| Formula | System | Theory | Remark | Result |
|---|---|---|---|---|
| bare (0001) face of ruthenium | reaction Hf(NEtMe)4 → C12H31HfN4* + H* (by C-H scission; Hf(NEtMe)4 = tetrakis(ethylmethylamido)hafnium) at a full inhibitor layer of trimethoxy(propyl)silane (bound by Si(nPr)(OMe)3 → SiC6H15O3* + ½ H2; 1.9 per nm²), lateral cell area: 1.57 nm² | rev-vdW-DF2//r²SCAN+rVV10 | not checked against measurements; the inhibitors move aside, over an unknown barrier | reaction energy (from the separated reactants to the adsorbed products) -0.18 eV |
| reaction MoH2(cyclo[C(CH2CH2)CHCHCHCH])(EtCp)* → MoH2(EtCp)* + cyclo[C(CH2CH2)CHCHCHCH]* on Mo(110) | - | RPBE//rev-vdW-DF2 | this method puts whole depositions too far uphill | reaction energy (each species adsorbed separately) -0.67 eV |